Computed values

Compound, Case, Theory, Remark, Result
a-InGaZnO (In:Ga:Zn = 1:2:1), "O atom (bonded to 2 In and 1 Ga at 1.83 to 2.09 Å), defect-free, quenched sample 1", LAK on r2SCAN geometries, such values missed their lab check; a learned potential made the glass, ¹⁷O quadrupole coupling constant (C_Q) 4.74 MHz
a-InGaZnO (In:Ga:Zn = 5:1:3), "O atom (bonded to 4 In at 2.13 to 2.28 Å), defect-free, quenched sample 4", HSE06 on r2SCAN geometries, such values missed their lab check; a learned potential made the glass, ¹⁷O quadrupole coupling constant (C_Q) -1.10 MHz
a-InGaO (In:Ga = 3:1), "O atom (bonded to 3 In at 2.10 to 2.22 Å), defect-free, quenched sample 2", DFT (r2SCAN), such values missed their lab check; a learned potential made the glass, ¹⁷O quadrupole coupling constant (C_Q) 4.59 MHz; electric-field-gradient (EFG) asymmetry η 0.22
amorphous InGaZnO4, "O atom (bonded to 2 In, 1 Ga and 1 Zn; 3.80 Å from the defect) at an O vacancy holding one H (charge -1; as H on metal; the missing O was bonded to 1 In and 3 Zn; nearest metals In at 1.4 Å, Zn at 2.2 Å, Zn at 2.4 Å, Zn at 3.0 Å and In at 3.2 Å)", DFT (r2SCAN), "such values missed their lab check; a learned potential made the glass; metals trap two of the electrons, and in HSE06 such forms are almost never as stable as charge +1; includes a lasting rearrangement of the glass", ¹⁷O quadrupole coupling constant (C_Q) 2.33 MHz; electric-field-gradient (EFG) asymmetry η 0.47